Ta4SnC2As (P-6m2) by LDA => theoretical energy band gap 0.00 eV
FrAgCu2Se2 (C2/m), -1% biaxial strain in the (010) plane by DD-PBE0 => theoretical energy band gap 3.11 eV
GaBAsSb (Pmm2), at 1.5 GPa by OFR2 => theoretical energy band gap 0.00 eV
LuPdCuSn (F-43m), on the lattice of ScPdCuSn by r²SCAN+SOC => theoretical energy band gap 0.00 eV
K3F2Br (Immm), +3% uniaxial strain along [100] by HSE06 => theoretical energy band gap 5.82 eV
W2NbMo5 (C2/m) by PBEsol => theoretical energy band gap 0.00 eV
CsKSe (P42/mmc) by SG4 => theoretical energy band gap 1.69 eV
YScV2O8 (I-4m2) by HSE06 => theoretical energy band gap 4.28 eV
Ga3BN3As (P3m1) by HSE06 => theoretical energy band gap 0.34 eV
MgHg2Zn3O6 (P3m1) by HSE06 => theoretical energy band gap 0.84 eV
ordered LaCo2Si0.5Ge1.5 (Amm2) by r2SCAN => theoretical energy band gap 0.00 eV
CSi5 (Cmc21) by MGGAC => theoretical energy band gap 0.00 eV
Na2PbI4 (Cmmm) by mBJ => theoretical energy band gap 3.60 eV
KAuC2 (P42/mmc) by HSE06 => theoretical energy band gap 3.10 eV
Sn2PbSi (P3m1), at 4.5 GPa by PBEsol => theoretical energy band gap 0.00 eV
Cu2ZnSiS2Se2 (Fmm2), at 6 GPa by LDA => theoretical energy band gap 1.09 eV